Calculations on an Ir interstitial defect in β-Si₃N₄ (overall spin moment 1 μB when the defect charge is +2, 2 μB when it is +1) with DD-r2SCAN (remark: the carrier changes its orbital on the way; from an extrapolated curve; such barriers missed their lab check, and real ones can be far lower) yield a ΔEb for hole capture, q = +1 (classical, from potential energy curves along the configuration coordinate) of 0.10 eV.
With HISS, we obtain for Ru substituting for Zr in m-ZrO₂ (overall spin moment 2 μB when the defect charge is +2, 3 μB when it is +1) (remark: the spin is unsure; a lower electronic state was found; the host also self-traps holes; such barriers missed their lab check, and real ones can be far lower) a ΔEb for hole capture, q = +1 (classical, from potential energy curves along the configuration coordinate) of 0.09 eV and a Marcus activation energy for hole capture by the defect in charge state +1 of 0.11 eV.
With HSE06, we obtain for Pd substituting for Si in 4H-SiC (hexagonal Si site, spin moment 2 μB in charge state 0 and 3 μB in charge state -1) (remark: such barriers missed their lab check, and real ones can be far lower) a ΔEb for electron capture, q = 0 (classical, from potential energy curves along the configuration coordinate) of 1.40 eV, a Marcus-theory energy barrier to electron capture, initial charge 0 of 1.62 eV and a Marcus activation energy for hole capture by the defect in charge state -1 of 1.30 eV.
With HSE06, we obtain for N on Ga's site in wurtzite GaN in P63mc (net spin 1 μB at charge -1 and 2 μB at charge -2) (remark: the spin is unsure; such barriers missed their lab check, and real ones can be far lower) a ΔEb for electron capture, q = -1 (classical, from potential energy curves along the configuration coordinate) of 0.04 eV, a Marcus-theory energy barrier to electron capture, initial charge -1 of 0.03 eV and a Marcus activation energy for hole capture by the defect in charge state -2 of 0.92 eV.
Calculations on the Ge self-interstitial in diamond-cubic Ge (overall spin moment 0 μB when the defect charge is +2, 1 μB when it is +1) with r²SCAN (remark: one charge is never the lowest (negative U); one vibration describes it poorly; one charge would lose its carrier to a band; the carrier changes its orbital on the way; such barriers missed their lab check, and real ones can be far lower) yield a ΔEb for hole capture, q = +1 (classical, from potential energy curves along the configuration coordinate) of 0.10 eV.
With r²SCAN, we obtain for F substituting for O in alpha-quartz SiO₂ (spin-polarized, total moment 1 μB at charge state 0 and 0 μB at charge state -1, not the lowest-energy structure but a metastable one at charge state -1) (remark: one charge is never the lowest (negative U); such barriers missed their lab check, and real ones can be far lower) a ΔEb for electron capture, q = 0 (classical, from potential energy curves along the configuration coordinate) of 0.00 eV, a Marcus-theory energy barrier to electron capture, initial charge 0 of 0.00 eV and a Marcus activation energy for hole capture by the defect in charge state -1 of 2.23 eV.
With r²SCAN, we obtain for Te on O's site in monoclinic HfO2 in P21/c (on the O site with 3 Hf neighbours at a mean 2.08 Å, net spin 0 μB at charge +2 and 1 μB at charge +1) (remark: it has rearranged away from the named sites; one charge is never the lowest (negative U); from an extrapolated curve; such barriers missed their lab check, and real ones can be far lower) a ΔEb for electron capture, q = +2 (classical, from potential energy curves along the configuration coordinate) of 0.09 eV.
With HISS, we obtain for Li on Zn's site next to interstitial H in InGaZnO4 in P2/m (with its cations ordered, net spin 1 μB at charge +1 and 0 μB at charge 0) (remark: such barriers missed their lab check, and real ones can be far lower) a ΔEb for electron capture, q = +1 (classical, from potential energy curves along the configuration coordinate) of 0.68 eV.
Calculations on Mn substituting for Ga in β-Ga₂O₃ (at the Ga site with 6 O neighbors (average distance 2.00 Å), spin moment 4 μB in the 0 charge state and 5 μB in the -1 charge state) with DD-r2SCAN (remark: such barriers missed their lab check, and real ones can be far lower) yield a ΔEb for electron capture, q = 0 (classical, from potential energy curves along the configuration coordinate) of 0.00 eV and a Marcus-theory energy barrier to electron capture, initial charge 0 of 0.01 eV.
Calculations on Cr on Ga's site in zinc-blende GaAs in F-43m (net spin 2 μB at charge +1 and 3 μB at charge 0) with r²SCAN (remark: may be a broken-symmetry spin state; from an extrapolated curve; such barriers missed their lab check, and real ones can be far lower) yield a ΔEb for electron capture, q = +1 (classical, from potential energy curves along the configuration coordinate) of 0.82 eV.
Calculations on Ni substituting for Zn in zinc-blende ZnSe (overall spin moment 2 μB when the defect charge is 0, 1 μB when it is -1) with DD-r2SCAN (remark: such barriers missed their lab check, and real ones can be far lower) yield a ΔEb for electron capture, q = 0 (classical, from potential energy curves along the configuration coordinate) of 0.25 eV and a Marcus-theory energy barrier to electron capture, initial charge 0 of 0.22 eV.
With r²SCAN, we obtain for Ni on Al's site in wurtzite AlN in P63mc (net spin 2 μB at charge -1 and 1 μB at charge -2) (remark: from an extrapolated curve; such barriers missed their lab check, and real ones can be far lower) a ΔEb for electron capture, q = -1 (classical, from potential energy curves along the configuration coordinate) of 0.01 eV.
With r²SCAN, we obtain for the B–Zn complex (B(Si)–Zn(Si)) in c-Si (overall spin moment 0 μB when the defect charge is -1, 1 μB when it is -2) (remark: the pair isn't bound at some charges; the carrier changes its orbital on the way; such barriers missed their lab check, and real ones can be far lower) a ΔEb for electron capture, q = -1 (classical, from potential energy curves along the configuration coordinate) of 0.00 eV, a Marcus-theory energy barrier to electron capture, initial charge -1 of 0.00 eV and a Marcus activation energy for hole capture by the defect in charge state -2 of 0.18 eV.
Calculations on Y substituting for Hf in ordered Hf₀.₅Zr₀.₅O₂ in Pc (spin-polarized, total moment 2 μB at charge state +1 and 1 μB at charge state 0, not the lowest-energy structure but a metastable one at charge state 0) with HSE06 (remark: the same atoms are lower as another defect; from an extrapolated curve; such barriers missed their lab check, and real ones can be far lower) yield a ΔEb for electron capture, q = +1 (classical, from potential energy curves along the configuration coordinate) of 2.48 eV.
With DD-r2SCAN, we obtain for Fe substituting for Al in α-Al₂O₃ in R3̄c (spin-polarized, total moment 2 μB at charge state +1 and 3 μB at charge state 0, not the lowest-energy structure but a metastable one at charge state 0) (remark: a lower electronic state was found; such barriers missed their lab check, and real ones can be far lower) a ΔEb for hole capture, q = 0 (classical, from potential energy curves along the configuration coordinate) of 0.40 eV and a Marcus activation energy for hole capture by the defect in charge state 0 of 0.24 eV.
With HSE06, we obtain for a La vacancy defect in A-La₂O₃ (spin-polarized, total moment 0 μB at charge state -1 and 1 μB at charge state -2, not the lowest-energy structure but a metastable one at charge state -2) (remark: a lower electronic state was found; one charge is never the lowest (negative U); the carrier changes its orbital on the way; one vibration describes it poorly; the host also self-traps holes; such barriers missed their lab check, and real ones can be far lower) a ΔEb for hole capture, q = -2 (classical, from potential energy curves along the configuration coordinate) of 0.09 eV and a Marcus activation energy for hole capture by the defect in charge state -2 of 0.06 eV.
With r²SCAN, we obtain for Se substituting for Si in zinc-blende Si₀.₅Ge₀.₅ (alloy with ordered site occupancy, spin-only moment 0 μ_B at charge state +2, 1 μ_B at charge state +1) (remark: such barriers missed their lab check, and real ones can be far lower) a ΔEb for hole capture, q = +1 (classical, from potential energy curves along the configuration coordinate) of 0.12 eV and a Marcus activation energy for hole capture by the defect in charge state +1 of 0.11 eV.
With HSE06, we obtain for P substituting for O in c-In₂O₃ (overall spin moment 1 μB when the defect charge is +4, 0 μB when it is +3) (remark: it has rearranged away from the named sites; one charge is never the lowest (negative U); one vibration describes it poorly; from an extrapolated curve; such barriers missed their lab check, and real ones can be far lower) a ΔEb for electron capture, q = +4 (classical, from potential energy curves along the configuration coordinate) of 0.16 eV.